DFT results

fluorinated β-Ga2O3(010), with 11.6 F per nm², ligand transfer F* + SiCl2(CH3)2 → Cl* + SiFCl(CH3)2, which hands Cl to a top Ga atom (originally bonded to 3 F and 2 O), 1.37 nm² cell by HSE06-D3(BJ)//r²SCAN+rVV10 (remark: not checked against measurements; the ligand ends on another atom; the surface is metastable, as it has a lower form) => E(separated products) − E(most strongly bound state found) 1.01 eV
Al(N(CH3)2)3 adsorbed on Al-terminated RuAl(100) precovered with 1.9 tmm per nm², 1.61 nm² cell, tmm: trimethylenemethane by rev-vdW-DF2 => q_Bader(ads) -0.44 e, Δφ on adsorption -0.29 eV, top harmonic vibrational frequency of the adsorbed species 3087 cm^-1
rhombohedral lanthanum aluminate (R3̄c, No. 167), Brᵢ diffusion, path: the lowest for long-range travel, charge -1 by DFT-PBEsol (remark: rough, as the host's stress is far from linear; a rival form or path lies close; an unconfirmed saddle; not checked against measurements) => migration volume ΔVm = ∂Em/∂P 0.8 Å³, dE_m/dε for in-plane biaxial strain, (001) plane (ε > 0 in tension) -8 meV/%, min. dE_m/dε over orientations (uniaxial stress ∥ [100], tensile ε > 0) -72 meV/%, max. dE_m/dε over orientations (uniaxial stress ∥ [100], tensile ε > 0) 46 meV/%
clean Si₀.₅Ge₀.₅(001) with the 2×1 reconstruction, band of the bend of SiH bonded to two Ge and Si (2 modes per cell) at the reacting site after the step Si2H6(g) → Si2H5* + H* (at the two atoms of one dimer (bare Si and bare Si)), A_cell = 2.5 nm² by rev-vdW-DF2 (remark: the product may have lower forms) => intensity-weighted average harmonic wavenumber 582 cm^-1